Calculated properties

h-BN (space group P63/mmc), N on B's site next to a vacancy of B, at the measured lattice, charge +1, spin 1, about C2v symmetry, nucleus: B with 3 N at 1.42 to 1.44 Å, 2.5 Å from the atom with the most spin, mean of 2 alike by DD-PBE0 on HSE06 geometries -> isotropic ¹¹B hyperfine coupling a -1.35 MHz, axial ¹¹B hyperfine coupling b (A∥ = a + 2b) -0.57 MHz, quadrupole coupling eQVzz/h of ¹¹B 3.61 MHz, net spin on the atom (in its Voronoi cell) 0.021 electrons